Computed values

crystal; symmetry; case; theory; result
BaIn2O4; I41/amd; on the lattice of BaAu2O4; DFT-PBEsol; "lowest ω_opt(Γ) (< 0 if imaginary) 83.34 cm-1; average ε∞ 4.432; static refractive index n(0) averaged over directions 2.105; birefringence Δn (ne − no) 0.048"
ScGaAlN3; I4mm; -; PET-OMat-S (machine-learned potential); lowest ω_opt(Γ) (< 0 if imaginary) 101.7 cm-1
Sr2SeI2; P-3m1; on the lattice of Sr2TeI2; rVV10; lowest ω_opt(Γ) (< 0 if imaginary) 41.11 cm-1
Au3NbTe4; P-43m; -3% biaxial strain in the (110) plane, other dimensions held; DFT-r2SCAN; "lowest ω_opt(Γ) (< 0 if imaginary) 33.13 cm-1; average ε∞ 10.68; static refractive index n(0) averaged over directions 3.268"